Calculated properties

ScBiS₂ (C2/c, no. 15), uniaxial strain ε = -2.4% along [010] by HSE06 (remark: doubtful) -> E(ε) − E(0) 4.122 meV atom⁻¹
EuMgZnAl (F4̄3m, no. 216), 1.5 GPa by PBEsol -> a-axis length 6.868 Å, density 5.509 g/cc, average nearest-neighbour interatomic distance 2.974 Å, mean distance between the europium site and the 8 closest atoms 2.974 Å
Ta₂HfW₅ (P4̄m2, no. 115) by r2SCAN -> phonon-induced electrical resistivity parallel to the basal plane at room temperature 10.51 μΩ·cm, e-ph resistivity at room temperature (I ∥ c) 11.19 μΩ·cm, λ 0.414, electronic MFP λe (T = 300 K) 8.150 nm
Nd₂AuZnSi₂ (P6̄m2, no. 187), 2 GPa by r2SCAN -> magnetic moment per atom 1.22 μB per atom